Computed values

An O atom (bonded to 1 In, 1 Ga and 1 Zn at 1.80 to 2.18 Å) in melt-quenched amorphous InGaZnO₄ (quench rate 270 K/ps) (undefected host, quenched structure no. 2) was studied in DFT-r2SCAN (remark: such values missed their lab check; a learned potential made the glass), where its quadrupole coupling C_Q of ¹⁷O equals 4.76 MHz and its field-gradient asymmetry η equals 0.72.
The etch step HF(g) → F (on 1 W) + H (on 1 O) (HF splitting its H-F bond, starting over W and O) on W(110), with half a layer of O in threefold hollows (2×1) (A = 1.13 nm² per surface cell) was studied in RPBE//r2SCAN+rVV10 (remark: not checked against measurements), where its adsorption energy before reaction (negative if bound) equals 0.06 eV and its reaction energy (from the separated reactants to the product) equals -0.28 eV.
Within ωB97M(2) with measured sublimation enthalpies, the reaction of IrH(PF₃)₄(g) with 1/4 CH₃CH₂I(g) to give Ir(s), 4 PF₃(g), 1/2 CH₄(g) and 1/4 HI(g) (remark: the same calculation in ωB97M-V missed its lab check) is found to have a reaction enthalpy at 298 K of 2.77 eV.
Within ωB97M-V/SMD//B3LYP-D4 with 12 explicit outer waters, [SiO(OH)₃]⁻ + H₄SiO₄ = [Si(H₂SiO₄)(OH)₃]⁻ + H₂O (aqueous) (ligand, in any protonation state: silicate) (remark: not checked against measurements, and ωB97M-V/SMD's mean absolute error on binding constants is 1.8 log units) is found to have a log10 of the equilibrium constant at 25 °C of 2.1 and a standard Gibbs energy of reaction at 25 °C of -12.2 kJ/mol.
the gas-phase ion-pair formation e⁻ + HMe-amd → CH3NHC(CH3)NCH2⁺ + H⁻ + e⁻ (parent molecule: N,N'-dimethylacetamidine) was studied in B2GP-PLYP-D3(BJ)//ωB97X-D3(BJ) (remark: not checked against measurements), where its thermochemical threshold energy at 0 K equals 8.69 eV.
C adsorbed on free-standing single-layer h-BN was studied in DFT-HSE06 (remark: the conduction band edge is a weakly bound state; such values missed their lab check), where its transition level below conduction band (+1/0) equals 4.87 eV and its transition level below conduction band (0/-1) equals 2.29 eV.
Within DD-r2SCAN, an Au dopant on a Si site (Au_{Si}) in β-Si₃N₄ (total spin moment of 0 μB in the -1 charge state and 1 μB in the -2 charge state, with a metastable structure in the -2 charge state) (remark: the spin is unsure) is found to have a transition level above valence band (-1/-2) of 2.75 eV and a transition level below conduction band (-1/-2) of 4.21 eV.
Zn/Nb co-substituted GaN in the layered hexagonal phase, kept flat, with cation-site fractions of 8.33% and 4.17%, respectively (fully relaxed, single Ga₄₂Zn₄Nb₂N₄₈ SQS) was studied in HSE06 on r2SCAN+rVV10 geometries (remark: not checked against measurements), where its highest filled level relative to the wurtzite phase's (aligned at the anions) equals 0.37 eV and its lowest empty level relative to the wurtzite phase's (aligned at the anions) equals -0.02 eV.